Simulation summary

Formula  Symmetry  Case  Theory  Remark  Result
ZnO (zinc(II) oxide)  -  lithium–aluminum defect pair (LiZn–AlZn), charge 0, atom: O with 1 Al at 1.76 Å, 2 Zn at 1.99 Å and 1 Li at 2.10 Å, 1.8 Å from the defect  r2SCAN ΔSCF  such values missed their lab check  O 1s core-level binding energy shift from the defect-free crystal 0.16 eV; initial-state contribution to the O 1s core-level shift relative to the perfect crystal -0.26 eV; final-state contribution to the O 1s core-level shift relative to the perfect crystal 0.42 eV
rutile germanium oxide  P4_2/mnm, #136  oxygen divacancy (VO–VO), charge +2, atom: O with 3 Ge at 1.76 to 1.87 Å, 3.9 Å from the defect  r2SCAN ΔSCF  such values missed their lab check  O 1s core-level binding energy shift from the defect-free crystal 1.15 eV; initial-state contribution to the O 1s core-level shift relative to the perfect crystal 0.95 eV; final-state contribution to the O 1s core-level shift relative to the perfect crystal 0.20 eV
a-InGaZnO4 at a low density of 5.53 g/cm³  -  O atom (neighbours Zn at 2.06 Å (which has 4 O), In at 2.09 Å (5 O), In at 2.12 Å (3 O), In at 2.17 Å (5 O); 2.53 Å from the defect) at an O vacancy holding one H (charge -1; as H on metal; the missing O was bonded to 1 In, 1 Ga and 1 Zn; nearest metals Ga at 1.8 Å, Zn at 1.9 Å, In at 2.6 Å, Ga at 2.8 Å and Ga at 3.4 Å)  HSE06 ΔSCF on r2SCAN geometries  not checked against measurements; a learned potential made the glass; metals trap two of the electrons, and in HSE06 such forms are almost never as stable as charge +1; without the cell's charged background, about 0.2 eV higher per unit of positive charge  O 1s core-level binding energy shift relative to the O average in the defect-free film 0.37 eV
β-Ga2O3(-201) capped with amorphous Al2O3  -  O atom (bonded to 3 Ga at 1.78 to 1.94 Å; 2.9 Å from the defect's centre; 1.3 Å into the β-Ga2O3 from the interface) at an O vacancy with added F (charge +1; 1.1 Å into the β-Ga2O3 from the interface) in a stack  HSE06 ΔSCF  atoms' shifts narrowly missed their lab check; one small model of the interface; the glass has partly ordered  ΔBE (O 1s, same atom, with defect minus without) 0.58 eV